First-principles data

* LiMnNaO3 (space group C2/m, #12): r²SCAN+U (remark: the magnetic order is undecided) max. atomic moment 2.66 μ_B, magnetisation μ_0M 0.63 T, energy change from FM to the most stable non-FM ordering 0.0 meV per magnetic atom
* alpha-GaLiO2 (space group R-3m, #166): G₀W₀@r²SCAN theoretical difference between the direct and fundamental G0W0 band gaps without excitonic effects 0.22 eV